Within transition-state theory on optB88-vdW//r2SCAN+rVV10, the reaction Mo(MeCp)(CO)2(NO) → O* + C8H7MoNO2* (Mo(MeCp)(CO)2(NO) = dicarbonyl(methylcyclopentadienyl)(nitrosyl)molybdenum) at a full inhibitor layer of aniline (bound by aniline → C6H6N* + ½ H2; 4.5 per nm²), less one molecule per cell, on clean TiN(100) surface (1.78 nm² supercell, gas pressure 10 Pa) (remark: not checked against measurements; from a constrained structure, not a true saddle; its electronic state is in doubt; other bonds change too; the top may be a constrained point on the way into the layer; with estimated vibrations) is found to have a log10 of the net rate per site in s⁻¹, ignoring competing reactions (150 °C) of 1.2, a log10 of the net rate per site in s⁻¹, ignoring competing reactions (250 °C) of 0.5 and a log10 of the net rate per site in s⁻¹, ignoring competing reactions (350 °C) of 0.2.
Dichlorobis(cyclopentadienyl)hafnium adsorbed on a full inhibitor layer of aniline (bound by aniline → C6H6N* + ½ H2; 2.7 per nm²) on clean W(110) (simulation cell cross-section 1.48 nm²) was studied in transition-state theory on rev-vdW-DF2//r2SCAN+rVV10 (remark: not checked against measurements; with estimated vibrations), where its Arrhenius activation energy of molecular desorption (250 °C) equals 0.67 eV, its log10 of the rate constant of molecular desorption in s⁻¹ (150 °C) equals 9.6, its log10 of the rate constant of molecular desorption in s⁻¹ (250 °C) equals 11.2 and its log10 of the rate constant of molecular desorption in s⁻¹ (350 °C) equals 12.2.
Within rev-vdW-DF2//r2SCAN+rVV10, bis(ethylcyclopentadienyl)ruthenium adsorbed on a full inhibitor layer of (tert-butyl)(dimethylamino)dimethylsilane (bound by SiMe2(tBu)(NMe2) + H* → SiC6H15* + C2H7N; 2.1 per nm²) on a-SiO2 (4.1 OH/nm²) (simulation cell cross-section 1.45 nm²) (remark: not checked against measurements; one patch of a glass that a learned potential made; the slab has a lower form) is found to have a molecular adsorption energy (negative if bound) of -0.77 eV.
The reaction Ru(tmm)(CO)3 → Ru(tmm)(CO)2* + CO* (Ru(tmm)(CO)3 = tricarbonyl(trimethylenemethane)ruthenium) on clean Cu(111) (0.88 nm² supercell, gas pressure 10 Pa) was studied in transition-state theory on rev-vdW-DF2//r2SCAN+rVV10 (remark: this method missed its lab check on sticking probabilities; a lower, reacted state exists; an approximate top, which may be no true saddle), where its Arrhenius activation energy of the reaction from the adsorbed state (250 °C) equals 0.11 eV, its log10 of the rate constant of the reaction from the adsorbed state in s⁻¹ (250 °C) equals 12.4, its log10 of the reverse rate constant in s⁻¹ (250 °C) equals 2.3 and its log10 of the forward rate per site in s⁻¹, ignoring the reverse reaction (250 °C) equals -0.7.
Within transition-state theory on r2SCAN+rVV10, the reaction [C6H5N]H* + Ru(acac)3 → [C6H5N]Ru(acac)2* + Hacac (Ru(acac)3 = tris(acetylacetonato)ruthenium) at a full inhibitor layer of aniline (bound by aniline → C6H6N* + ½ H2; 1.9 per nm²) on clean Ru(0001) (1.57 nm² supercell, gas pressure 10 Pa) (remark: not checked against measurements; the top may be a constrained point on the way into the layer; with estimated vibrations) is found to have a log10 of the prefactor of the reaction from the adsorbed state in s⁻¹ (250 °C) of 8.6 and a log10 of the rate constant of the reaction from the adsorbed state in s⁻¹ (250 °C) of 4.3.
The reaction [C7H7N]H* + Hf(NMe2)4 → [C7H7N]Hf(NMe2)3* + HNMe2 (Hf(NMe2)4 = tetrakis(dimethylamido)hafnium) at a full inhibitor layer of p-toluidine (bound by toluidine + OH* → C7H8N* + H2O; 4.2 per nm²), less one molecule per cell, on a-HfO2 (6.7 OH/nm²) (1.19 nm² supercell, gas pressure 10 Pa) was studied in transition-state theory on rev-vdW-DF2//r2SCAN+rVV10 (remark: not checked against measurements; an unconfirmed saddle; one patch of a glass that a learned potential made; other bonds change too; with estimated vibrations), where its log10 of the net rate per site in s⁻¹, ignoring competing reactions (150 °C) equals -23.0, its log10 of the net rate per site in s⁻¹, ignoring competing reactions (250 °C) equals -19.8 and its log10 of the net rate per site in s⁻¹, ignoring competing reactions (350 °C) equals -17.6.
Within optB88-vdW//r2SCAN+rVV10, the reaction Cl* + HfCp(NMe2)3 → NMe2* + Hf(C5H5)Cl(NMe2)2 (HfCp(NMe2)3 = (cyclopentadienyl)tris(dimethylamido)hafnium) on β-Si3N4(0001) surface with 6.0 Cl atoms and 6.0 NH groups per nm² (simulation cell cross-section 1.50 nm²) (remark: not checked against measurements) is found to have a reaction energy (from the separated reactants to the adsorbed products) of -1.38 eV, a reaction energy (from the separated reactants to the separated products) of -0.77 eV and a desorption energy of the gaseous product of 0.61 eV.
The reaction Mo(CO)6 → Mo(CO)5* + CO on (0001) facet of wurtzite-type ZnO bearing 5.6 bridging hydroxyl (OH) groups per square nanometer (1.08 nm² supercell, gas pressure 10 Pa) was studied in transition-state theory on optB88-vdW//r2SCAN+rVV10 (remark: not checked against measurements; the polar slab has an unscreened field), where its Arrhenius activation energy of desorption of the gaseous product (250 °C) equals 0.20 eV and its log10 of the rate constant of desorption of the gaseous product in s⁻¹ (250 °C) equals 12.9.